DFT results

Within DFT-r2SCAN, Ga2O5Zr in No. 63 is found to have a volume of 12 Å³ per atom.

CuAl2SbO6 in P-1 was studied in r2SCAN+rVV10, where its volume equals 10 Å³ per atom.

NNb2 in No. 58 was studied in DFT-r2SCAN, where its volume equals 13 Å³ per atom.

Within DFT-r2SCAN, B8Zr in No. 164 is found to have a volume of 9 Å³ per atom.